Simulation summary

Within HSE06, Fe2O(PO4) [C2/c] is found to have a theoretical minimum direct energy gap of 0.97 eV.
Mn6Si5 [Ibam] was studied in r2SCAN, where its Mn 3d PDOS at EF (states/eV/Mn atom) equals 0.43 and its Si 3p PDOS at EF (states/eV/Si atom) equals 0.097.